Within RPBE-D3//r2SCAN+rVV10, F2 on a fluorinated rutile SnO2(110) slab with 4.7 terminal and 4.7 bridging F per square nanometre (adsorbed as the whole molecule, 0.78 per square nanometre) (remark: not checked against measurements; depends on the slab's thickness) is found to have an adsorption energy (negative if bound) of -0.06 eV.

B on Si's site next to C on Si's site in β-Si3N4 (space group P63/m) (net spin 2 μB at charge +1 and 1 μB at charge 0, in a metastable form at charge +1) was studied in r²SCAN (remark: one charge would lose its carrier to a band; such values missed their lab check), where its effective phonon energy (charge +1, along the +1/0 configuration coordinate) equals 44 meV, its relaxation energy (charge 0, from the geometry of charge +1) equals 0.77 eV, its Huang Rhys factor (charge 0, from the geometry of charge +1) equals 10, its effective phonon energy (charge 0, along the +1/0 configuration coordinate) equals 66 meV and its emission width at 0 K (electron capture at charge +1) equals 0.63 eV.

Within r2SCAN+rVV10, monoclinic HfO2, space group P21/c, doped with terbium (12.5% of cation sites) and containing 3.12% compensating oxygen vacancies (cell and ions relaxed to zero stress, single Hf28Tb4O62 SQS cell) (remark: not checked against measurements) is found to have an energy relative to the polar Pca21 phase of -17.6 meV per formula unit.

antipolar o-HfO2 (Pbca) with 6.25% In cation substitution compensated by 1.56% vacancies on the O sublattice (-2% biaxial strain relative to the polar phase's (001) plane, lowest-energy orientation for this phase, one Hf30In2O63 SQS cell) was studied in r²SCAN (remark: not checked against measurements), where its shortest edge of the pseudocubic cell equals 4.939 Å, its middle edge of the pseudocubic cell equals 5.143 Å and its longest edge of the pseudocubic cell equals 5.246 Å.

A surface Zr atom (bonded to 6 O, and to F of the adsorbate; 0.9 Å below the adsorbate-free surface's top heavy atom; one of 3 alike) beside reacted SF4 (split into F3S (on O and Zr) and F (on Zr)) on ZrO2(-111) (monoclinic, clean surface) (coverage = 0.75/nm2) was studied in r2SCAN ΔSCF on r2SCAN+rVV10 geometries (remark: its lab check passed, but had no case like this; its calibration, in a metal, may not carry over; other products may be lower; less sure for a transition metal in a compound), where its core-level Zr 3d5/2 binding energy (from the vacuum level of the adsorbate-free surface, calibrated to one measured line) equals 186.81 eV.

Si_C at the C core of the 90° Shockley partial dislocation in SiC (space group F-43m) (Burgers vector 1/6⟨112⟩, line along ⟨110⟩, glide plane (111), core structure: glide set, with the double-period reconstruction, one defect per 12.3 Å of line) was studied in HSE06 on r2SCAN geometries (remark: the same calculation in r2SCAN missed its lab check in Si), where its binding energy to the dislocation (positive if they attract, charge 0) equals 3.08 eV and its binding energy to the dislocation (positive if they attract, charge +1) equals 3.54 eV.

Within HSE06 (partly with r2SCAN force constants) + T-matrix and Boltzmann transport, interstitial Ti in zinc-blende GaAs (space group F-43m) (charge +1, 3 unpaired electrons, no free-carrier scattering, 1e20 defects/cm³) (remark: the same calculation in r2SCAN missed its lab check on dopants that give free carriers; the defect's scattering is probably a little low; leaves out scattering by the defect's spin or reorientation) is found to have a mean phonon-defect scattering rate from the force-constant change alone (0.5 THz) of 0.012 ns⁻¹, a mean phonon-defect scattering rate from the force-constant change alone (1 THz) of 0.23 ns⁻¹, a mean phonon-defect scattering rate from the force-constant change alone (1.5 THz) of 2.1 ns⁻¹, a mean phonon-defect scattering rate from the force-constant change alone (2 THz) of 34 ns⁻¹, a mean phonon-defect scattering rate from the force-constant change alone (3 THz) of 85 ns⁻¹ and a mean phonon-defect scattering rate from the force-constant change alone (4 THz) of 26 ns⁻¹.

the gas-phase protolysis Ti(CH3)Cl3 + HN(CH3)2 → Ti(N(CH3)2)(CH3)Cl2 + HCl was studied in transition-state theory with Eckart tunneling on PW6B95-D3(BJ)//ωB97X-D3(BJ) (remark: the same calculation in ωB97M-V missed its lab check on rates), where its log10 of the rate constant in cm³ molecule⁻¹ s⁻¹ (100 °C, high-pressure limit) equals -21.9, its log10 of the rate constant in cm³ molecule⁻¹ s⁻¹ (200 °C, high-pressure limit) equals -20.3, its log10 of the rate constant in cm³ molecule⁻¹ s⁻¹ (300 °C, high-pressure limit) equals -19.2 and its log10 of the rate constant in cm³ molecule⁻¹ s⁻¹ (400 °C, high-pressure limit) equals -18.4.

Within r2SCAN ΔSCF on r2SCAN+rVV10 geometries, a surface Si atom (bonded to O and 2 C, and to Si of the adsorbate; 1.4 Å below the adsorbate-free surface's top heavy atom) beside reacted SiCl2 (turned into CH3Cl2Si (with CH3 from the slab, on Si)) on (101) face of alpha-cristobalite SiO2 with 2.4 O-bound trimethylsilyl groups and 2.4 OH groups per square nanometre (coverage = 0.61/nm2) (remark: its lab check passed, but had no case like this; one of several forms of this termination; other products may be lower) is found to have a core-level Si 2p3/2 binding energy (from the vacuum level of the adsorbate-free surface, calibrated to one measured line) of 105.69 eV, a core-level Si 2p3/2 binding-energy shift (relative to the substrate's own line) of -2.15 eV, an initial-state part of the Si 2p3/2 shift (relative to the substrate's own line) of -1.46 eV and a final-state (screening) part of the Si 2p3/2 shift (relative to the substrate's own line) of -0.69 eV.

interstitial H in non-crystalline In-Sn oxide of metal ratio In:Sn = 5:1 (q = +1, O–H group with O–In = 2.11, 2.19, 2.39 Å and H···O = 1.48 Å to the next O) was studied in r²SCAN (remark: a learned potential made the glass; this method's wavenumbers just missed their lab check), where its harmonic O-H stretch wavenumber equals 2503 cm-1, its O-H bond length equals 1.028 Å and its Bader charge of H equals 0.64 e.

Within rev-vdW-DF2, solid Zr(C16H25NSi)(NMe2)2 (C16H25NSi has SMILES CC(C)(C)[N-][Si](C)(C)[c-]1cc2c(c1)C1CCC2C1) (molecular crystal, space group Pbca, 8 formula units per primitive cell, an ordered model of a disordered crystal) is found to have a mean Zr-N bond length of 2.086 Å, a mean Zr-C bond length of 2.553 Å, a shortest intermolecular C-H contact of 2.75 Å, a shortest intermolecular H-H contact of 2.25 Å and a shortest intermolecular C-C contact of 3.49 Å.

Within harmonic transition-state theory on RPBE//rev-vdW-DF2, *CHCHCCHCH2CHC → *CCHCH2CHCCHC + *H over Pt(111) is found to have a log10 of the forward rate constant in s⁻¹ (200 °C) of 4.2, a log10 of the forward rate constant in s⁻¹ (300 °C) of 5.8, a log10 of the forward rate constant in s⁻¹ (400 °C) of 6.9 and a log10 of the backward rate constant in s⁻¹ (300 °C, per site at unit coverages) of 7.1.

Within LAK on r2SCAN geometries, an In atom (bonded to 6 O; 3.77 Å from the defect) at an O vacancy with one H 4.4 Å away (charge +1; as H on metal; the missing O was bonded to 2 Ga and 1 Zn; the metals nearest to the vacant site are Ga at 1.8 Å, Ga at 2.0 Å, Zn at 2.7 Å, Zn at 2.9 Å and Zn at 3.2 Å) in amorphous InGaZnO4 (cooled at 3 K/ps) (remark: such values missed their lab check, which had only other elements; a learned potential made the glass) is found to have a quadrupole coupling C_Q of ¹¹⁵In of -198 MHz.

Within r2SCAN+rVV10, a free-standing (101) slab of tetragonal (P42/nmc) Hf0.5Zr0.5O2 with 6 cation layers (indexed on a 3.6 × 3.6 × 5.2 Å cell, Hf and Zr in alternate planes, bare, doped with 1 Si for Hf per 45 Å² cell, dopants in the outermost cation layer) (remark: not checked against measurements; the doped film is only metastable) is found to have a mean change on doping in the bond vectors of cation layer 1 (counted from the face near the dopants) of 0.79 Å, a mean change on doping in the bond vectors of cation layer 2 (counted from the face near the dopants) of 0.33 Å, a mean change on doping in the bond vectors of cation layer 3 (counted from the face near the dopants) of 0.14 Å, a mean change on doping in the bond vectors of cation layer 4 (counted from the face near the dopants) of 0.04 Å, a mean change on doping in the bond vectors of cation layer 5 (counted from the face near the dopants) of 0.02 Å and a mean change on doping in the bond vectors of cation layer 6 (counted from the face near the dopants) of 0.03 Å.

Within HSE06, H_i defect in amorphous In-Al-Zn oxide, cation ratio In:Al:Zn = 3:1:2 (site-averaged over 3 sites (2 Zn around each), EF = CBM, vs ½H2) (remark: a learned potential made the glass; not checked against measurements) is found to have a formation energy (charge -1, counting only the hydride at -1) of 1.07 eV.

An added F atom (bonded to 1 Ti at 2.08 Å and 2 Zr at 2.14 to 2.64 Å; 2.0 Å into the monoclinic ZrO2(010) from the electrode's outer plane) at F on O's site (2.0 Å into the monoclinic ZrO2(010) from the electrode's outer plane) in a stack of monoclinic ZrO2(010) slab contacted on both sides by TiN(001), with a surplus of 5.5 O atoms nm⁻² was studied in r²SCAN (remark: one small model of the interface), where its Bader charge of F (ground state) equals -0.79 e and its gain of electrons on the atom with a core hole (in the bands within about 1 eV of the Fermi level) equals 0.00.

A surface Au atom (bonded to 9 Au, and to Al of the adsorbate; 0.1 Å above the adsorbate-free surface's top heavy atom; one of 2 alike) beside the adsorbed product of the step AlMe3 → AlMe2* + Me* on bare (111)-oriented gold surface (coverage = 0.86/nm2) was studied in r2SCAN on r2SCAN+rVV10 geometries (remark: the real surface's full reconstruction is left out; the product may have lower forms), where its Bader charge of Au (ground state) equals -0.35 e and its Bader charge of Au (with the core hole, counting its charge) equals -0.04 e.

V_Ga near the interface of SiO2 on polar GaN surfaces (3.9 Å into the GaN from interface 2, the N face, (000-1), of GaN against SiO2, at a site bonded to 4 N, Fermi level at the VBM of GaN, against α-Ga) was studied in HISS (remark: one site in one model; the defect moves or rebonds away from this site; not converged with the cell's size; an unsure charge correction; a hybrid's energy for a metal is a doubtful reference; not checked against measurements), where its formation energy (charge +4) equals 3.37 eV and its formation energy (charge +3) equals 3.89 eV.

Within rev-vdW-DF2, WO2Cl2* → WO2Cl* + Cl* on I-precovered, Si-terminated tetragonal WSi2(112) (5.6 I/nm²) (1.24 nm² of surface per periodic cell) (remark: the saddle has no imaginary mode on a rigid slab; the surface itself rearranges; counts from the reactant's rearranged layer; the top may be too high, as its layer is in a higher form than the reactant's; may include a further rebuilding of the surface) is found to have a W-Cl distance in the transition state (breaking bond) of 3.14 Å, a net Bader charge on the adsorbate in the transition state of -2.82 e and a zero-point correction to the forward barrier of -0.01 eV.

The reaction Cl* + H* → HCl(g) (recombinative desorption) at two bonded surface atoms (C-Cl and C-H) on otherwise H-covered diamond(110) (1.07 nm² cell) was studied in r2SCAN+rVV10 (remark: the saddle may be that of another motion), where its zero-point correction to the activation barrier equals -0.23 eV.

The reaction Si-H* + AlCl3 → Si-Cl* + AlHCl2 (ligand's swap with surface hydrogen) on Si(100)-(2×1), with one H on each dimer atom (1.18 nm² cell) was studied in r2SCAN+rVV10, where its length of the new Si-Cl bond in the product equals 2.08 Å.

A Ga atom (bonded to 4 O; 3.70 Å from the defect) at an O vacancy holding one H (charge +1; as H on metal; the missing O was bonded to 3 Ga; nearest metals Ga at 1.7 Å, Ga at 2.0 Å, Ga at 2.3 Å, Ga at 3.3 Å and In at 3.5 Å) in amorphous In-Ga-O with In:Ga = 1:1 was studied in r²SCAN (remark: such values missed their lab check; a learned potential made the glass), where its quadrupole coupling C_Q of ⁷¹Ga equals 16.3 MHz and its field-gradient asymmetry η equals 0.32.

Within HISS + transition-state theory with a kT/h prefactor, V_N defect in the interface region of Al2SiO5 on GaN(0001) (4.1 Å into the GaN from interface 1, the Ga face, (0001), of GaN against Al2SiO5, total charge +2, reaction: H in the N vacancy → the vacancy + H on a nearby anion) (remark: one path at one site in one model; not checked against measurements) is found to have a log10 of the zero-point-corrected forward rate per second (at 125 °C) of -19.1, a log10 of the zero-point-corrected forward rate per second (at 400 °C) of -5.8, a log10 of the zero-point-corrected reverse rate per second (at 125 °C) of -5.6 and a log10 of the zero-point-corrected reverse rate per second (at 400 °C) of 2.2.

Within PBE0-D3(BJ)/SMD//B3LYP-D4, the aqueous oxidation of the Si-Si bond of SiH(SiH3)F-SiH3 (a cluster model of silicon) by H2O2 with F⁻ (3 further explicit waters, etchant at 1 mol/L, its parts already together, multistep oxidation) (remark: this method missed its lab check) is found to have a Gibbs energy barrier at 25 °C (largest rise from the reactants or any minimum reached first, even off the path) of 39.5 kJ/mol and a log10 of the Eyring rate per bond in s⁻¹ (25 °C, 1 mol/L of preassociated etchant) of 5.9.

A substitutional Mn impurity (MnGe) in alpha-Ge (at the measured lattice, charge -1, spin 2, about Cs symmetry, nucleus: Ge with 4 Ge at 2.43 to 2.46 Å, 4.01 Å from the atom with the most spin, mean of 2 alike) was studied in HSE06 (remark: the isotropic part lacks core polarization), where its isotropic ⁷³Ge hyperfine coupling a equals -3.93 MHz and its axial ⁷³Ge hyperfine coupling b (A∥ = a + 2b) equals -0.14 MHz.

Within LAK on r2SCAN geometries, a Zn atom (bonded to 4 O; to 5 O without the defect; 3.81 Å from the defect) at an O vacancy holding two H (charge 0; as two H on metals; the missing O was bonded to 4 Zn; nearest metals Zn at 1.6 Å, Zn at 1.8 Å, Zn at 2.3 Å, Zn at 2.6 Å and Zn at 3.4 Å) in amorphous Ga-Zn oxide (Ga:Zn = 1:2) (remark: such values missed their lab check; a learned potential made the glass) is found to have a quadrupole coupling C_Q of ⁶⁷Zn of 9.6 MHz.

A surface Co atom (bonded to H and 9 Co, and to N of the adsorbate; 0.2 Å above the adsorbate-free surface's top heavy atom) beside the adsorbed product of the step NMe2* → MeN=CH2* + H* (earlier: NMe2 is adsorbed alone) on bare (0001)-oriented cobalt surface (coverage = 1.19/nm2) was studied in RPBE ΔSCF on r2SCAN+rVV10 geometries (remark: its lab check passed, but had no case like this; the product may have lower forms; about the mean of a spin-split line), where its core-level Co 2p3/2 binding-energy shift (relative to the substrate's own line) equals -0.07 eV.

Within PBEsol on HSE06 geometries, Be at the Al position neighboring Sc at the Al position (BeAl–ScAl) in wurtzite AlN (charge 0, spin 1/2, about C1 symmetry, nucleus: Sc with 4 N at 2.04 to 2.08 Å, part of the defect, 3.78 Å from the atom with the most spin) is found to have a net spin on the atom (in its Voronoi cell) of 0.000 electrons.

CH3CH2CH2CH3/Rh(100) was studied in r2SCAN+rVV10//rev-vdW-DF2 (remark: the same calculation in rev-vdW-DF2 missed its lab check on binding energies), where its harmonic free energy of adsorption at 10 Pa (200 °C) equals 0.35 eV, its harmonic free energy of adsorption at 10 Pa (300 °C) equals 0.58 eV and its harmonic free energy of adsorption at 10 Pa (400 °C) equals 0.81 eV.

N at the O position neighboring a Si-on-Hf antisite (NO–SiHf) in hafnon (HfSiO4) (charge +1, atom: Si with 5 O at 1.82 to 1.93 Å, 1 N at 1.86 Å and 1 Si at 2.63 Å, part of the defect) was studied in r²SCAN, where its Bader charge of Si (ground state) equals 3.19 e and its change in the Bader charge of Si (from the perfect crystal) equals 0.00 e.

Within HSE06 on r2SCAN geometries, an O atom (bonded to 3 In; 3.56 Å from the defect) at an O vacancy holding one H (charge -1; as H on metal; the missing O was bonded to 2 In and 2 Zn; nearest metals In at 1.7 Å, In at 2.0 Å, Zn at 2.3 Å, Zn at 2.9 Å and Ga at 3.6 Å) in a-In–Ga–Zn–O with cation ratio In:Ga:Zn = 5:1:3 (remark: such values missed their lab check; a learned potential made the glass; it may ionize in a larger cell; metals trap two of the electrons, and in HSE06 such forms are almost never as stable as charge +1) is found to have a quadrupole coupling C_Q of ¹⁷O of 4.73 MHz.

Ir(100): SiH3OC(CH3)(CHC(CH3)(O))* -> SiH2OC(CH3)(CHC(CH3)(O))* + H* was studied in rev-vdW-DF2 (remark: not checked against measurements; a lower, chelated state may have been missed), where its reaction energy (each species adsorbed separately) equals -2.05 eV.